Calculated properties

orthorhombic Li2FrCl3 (space group #60) was studied in r²SCAN+rVV10, where its Li–Cl nearest-neighbor distance equals 2.31 angstrom and its Fr–Cl nearest-neighbor distance equals 3.55 angstrom.
hexagonal InPt2Y (space group #194) was studied in r2SCAN, where its rigidity modulus equals 40.0 GPa, its Young's modulus (Y) equals 109 GPa, its Poisson's ratio (μ) equals 0.36, its volumetric mass density equals 12.2 g/cm^3, its bulk modulus under hydrostatic loading equals 134 GPa and its elastic anisotropy index Aᵁ equals 0.26.
Within r²SCAN+rVV10, trigonal MgErTlBr6 (space group #163) is found to have a V/N of 33.3 Å^3/atom.
Within r²SCAN+rVV10, AgPd2Te4 (space group P2/m) is found to have an interband part of Im ε(ω) at a photon energy of 0.5 eV of 41, an interband part of Im ε(ω) at a photon energy of 0.75 eV of 47, an interband part of Im ε(ω) at a photon energy of 1 eV of 45, an interband part of Im ε(ω) at a photon energy of 1.25 eV of 42, an interband part of Im ε(ω) at a photon energy of 1.5 eV of 31 and an interband part of Im ε(ω) at a photon energy of 2 eV of 20.